DFT results

crystal; symmetry; case; functional; remark; result
(0001)-oriented Bi3InTe6 surface; R3m; -; r2SCAN+rVV10; -; surface energy per unit area 0.2 J m⁻²
(11-23)-oriented GeAs3S6 surface; R3; -; r2SCAN+rVV10; -; surface energy per unit area 0.2 J m⁻²
CaInO(BO3); Pnma; -; G0W0 with spin-orbit coupling; -; calculated band gap 5.5 eV
Mn3(SeO3)4; P-1; -; r2SCAN+U+rVV10; -; "D_calc 4.22 g/cm³; E_hull (compound itself excluded from the hull) 42 meV atom⁻¹"
suredaite (PbSnS3); -; -; HSE06+D3; -; mean atomic volume 22 Å³ per atom
YPt8P2; C2/m; -; anisotropic Eliashberg theory in r2SCAN; -; superconducting transition temperature from anisotropic Eliashberg theory with the r2SCAN functional 0.5 K
kravtsovite (PdAg2S); -; -; r²SCAN; -; "spectral bandwidth of optical hyperbolicity 0.01 eV; chroma 1; CIE L* 69; colour coordinate a* 0.00; CIE 1976 colour parameter b* -1; minimum plasma frequency over polarization directions 1.14 eV"
(1 1 0)-oriented HfMoTc2 surface; Fm-3m; -; r²SCAN; -; WF 4.5 eV
Tm3InC; Pm-3m; -; r²SCAN; 4f moments left out; magnetic moment 0.0 μB/atom
Ti3MoGa2; P-3m1; -; GGA-PBEsol; -; "modulus of rigidity 76 GPa; Young's modulus of elasticity 195 GPa"
(3 1 0)-oriented AuPb2Sn surface; I-42m; -; r2SCAN+rVV10; -; surface energy per unit area 0.6 J m⁻²
ZnGaPS; R3m; -; r²SCAN; -; "D_calc 4.12 g/cm³; cohesive energy 3.39 eV atom⁻¹"
Sr3As4; Fdd2; -; TASK; -; calculated TASK band gap indirectness (E_dir − Eg) 0.21 eV
C40 tantalum digermanide; -; -; r2SCAN, from the optical spectrum; -; free-carrier plasma frequency ωp 3.82 eV
Sr4SnN4; P2_1/c; -; DD-r2SCANH with spin-orbit coupling; -; Eg^dir − Eg (DD-r2SCANH) 0.00 eV
Y2TeSe2; Immm; temperature: 600, carriers: holes, doping: 19; r²SCAN; -; longitudinal elastic constant supplied to AMSET 74 GPa